[r2SCAN] amorphous oxide with a metal composition of In:Ga:Zn = 2:3:1, Ga atom (bonded to 4 O; 3.50 Å from the defect) at an O vacancy (charge 0; the missing O was bonded to 2 In, 1 Ga and 1 Zn; nearest metals In at 1.9 Å, Ga at 2.2 Å, Zn at 2.4 Å, In at 2.8 Å and Ga at 3.5 Å) (remark: such values missed their lab check; a learned potential made the glass): C_Q (e²qQ/h) of ⁷¹Ga = 13.7 MHz, asymmetry η_Q of the quadrupole coupling tensor = 0.58
[LAK on r²SCAN geometries] amorphous oxide with a metal composition of In:Ga:Zn = 1:2:1, Ga atom (bonded to 5 O; 2.35 Å from the defect) at interstitial H (charge +1; as a hydroxyl; nearest metals Ga at 2.3 Å, Ga at 2.4 Å, In at 2.8 Å, Ga at 2.9 Å and In at 3.0 Å) (remark: such values missed their lab check; a learned potential made the glass; includes a lasting rearrangement of the glass): C_Q (e²qQ/h) of ⁷¹Ga = 24.1 MHz
[LAK on r²SCAN geometries] amorphous In-Ga-O with In:Ga = 1:2, Ga atom (bonded to 4 O; 3.14 Å from the defect) at interstitial H (charge -1; as a hydroxyl; nearest metals Ga at 2.5 Å, Ga at 2.6 Å, In at 2.8 Å, In at 3.0 Å and In at 3.1 Å) (remark: such values missed their lab check; a learned potential made the glass; metals trap two of the electrons, and in HSE06 such forms are almost never as stable as charge +1; includes a lasting rearrangement of the glass): C_Q (e²qQ/h) of ⁷¹Ga = 13.8 MHz
[r2SCAN] amorphous Ga-Zn-O with Ga:Zn = 1:1, Ga atom (bonded to 4 O; 3.73 Å from the defect) at an O vacancy holding two H (charge +2; as one H on metal and a hydroxyl; the missing O was bonded to 2 Ga and 1 Zn; nearest metals Ga at 1.8 Å, Zn at 2.2 Å, Ga at 2.9 Å, Zn at 3.1 Å and Ga at 3.2 Å) (remark: such values missed their lab check; a learned potential made the glass): C_Q (e²qQ/h) of ⁷¹Ga = -5.5 MHz, asymmetry η_Q of the quadrupole coupling tensor = 0.29
[HSE06 on r²SCAN geometries] amorphous In-Ga-O with In:Ga = 1:5, Ga atom (bonded to 5 O at 1.82 to 2.01 Å), defect-free, quenched sample 5 (remark: such values missed their lab check; a learned potential made the glass): C_Q (e²qQ/h) of ⁷¹Ga = 21.2 MHz
[r2SCAN] amorphous Ga-Zn oxide (Ga:Zn = 5:1), Ga atom (bonded to 4 O; 2.87 Å from the defect) at an O vacancy holding two H (charge +2; as one H on metal and a hydroxyl; the missing O was bonded to 2 Ga and 1 Zn; nearest metals Ga at 1.8 Å, Ga at 2.1 Å, Zn at 2.5 Å, Ga at 2.9 Å and Ga at 3.1 Å) (remark: such values missed their lab check; a learned potential made the glass): C_Q (e²qQ/h) of ⁷¹Ga = 12.9 MHz, asymmetry η_Q of the quadrupole coupling tensor = 0.47
[HSE06 on r²SCAN geometries] amorphous oxide with a metal composition of In:Ga:Zn = 1:4:1, Ga atom (bonded to 4 O at 1.83 to 1.95 Å) (the 3rd highest in coupling of 3 such), defect-free, quenched sample 7 (remark: such values missed their lab check; a learned potential made the glass; the sign means little, as η is near 1): C_Q (e²qQ/h) of ⁷¹Ga = 16.7 MHz
[r2SCAN] amorphous Ga2O3, Ga atom (bonded to 4 O at 1.84 to 1.87 Å) (the lower in coupling of 2 such), defect-free, quenched sample 5 (remark: such values missed their lab check; a learned potential made the glass): C_Q (e²qQ/h) of ⁷¹Ga = -13.1 MHz, asymmetry η_Q of the quadrupole coupling tensor = 0.49